DFT results

triclinic C11H20N2S3 in P1
functional: SevenNet-0+D3(BJ) (machine-learned potential)
remark: without LO-TO splitting
highest Γ-point phonon frequency: 3061 cm-1

rhombohedral InAlS2 in R-3m
functional: DFT (PBEsol)
remark: without LO-TO splitting
highest Γ-point phonon frequency: 391 cm-1